formula; theory; remark; adatom adsorption energy at the lower step edge, referenced to the isolated atom (negative if bound) [eV]
individual Hf adatom at the Rh(111) B-step with triangular microfacets; PBEsol; the same calculation in r2SCAN+rVV10 missed its lab check on metal adatoms; -9.119
stepped Nb(110) surface with a single Mo adatom at a close-packed step; PBEsol; "the same calculation in r2SCAN+rVV10 missed its lab check on metal adatoms; the adatom is metastable, as it's lower once it enters or rearranges the surface"; -6.377
a single Zr adatom at a B step (with a triangular microfacet) of Ir(111); RPBE; the same calculation in r2SCAN+rVV10 missed its lab check on metal adatoms; -7.983
a single In adatom at a B step (with a triangular microfacet) of Pd(111); r²SCAN+rVV10; "this method missed its lab check on metal adatoms; the slab's magnetism may be an artefact"; -4.721
stepped Cu(100) surface with a single Fe adatom at a close-packed step; RPBE; the same calculation in r2SCAN+rVV10 missed its lab check on metal adatoms; -2.934
single Ru adatom at a square-microfacet (A-type) step on Ru(0001) with Si occupying every third site along its edge; RPBE; "the same calculation in r2SCAN+rVV10 missed its lab check on metal adatoms; functionals disagree on its spin; the added element's arrangement is assumed"; -5.645